formula; space group; theory; result
TlGa2PaCl8; P2/m; r²SCAN+rVV10 shifted to the HSE06 gap; "refractive index at 589 nm (at 27° from c) 1.95; refractive index at 589 nm (along b) 2.11; refractive index at 589 nm (at 46° from a) 2.11"
Ac(CN2)F; Cmcm; DFT-r2SCAN; "electron mass (along c) 0.70 m_e; electron mass (along a) 0.85 m_e; electron mass (along b) 1.0 m_e"